Simulation summary

According to GGA-PBEsol, Ca2IrZnC (space group P4/mmm) has a volume of 19 Å³/atom.
At the PET-OMat-S (machine-learned potential) level, Fe<sub>2</sub>NiPt<sub>2</sub>Rh<sub>3</sub> (space group Amm2) shows a volume of 14 Å³/atom.
At the MACE-MPA-0 (machine-learned potential) level, HfPbRh (space group Pnma) (ε_[100] = +0.75%, uniaxial) shows a volume of 21 Å³/atom.
According to BLYP, Mg<sub>5</sub>Sr (space group P6/mmm) has a volume of 28 Å³/atom.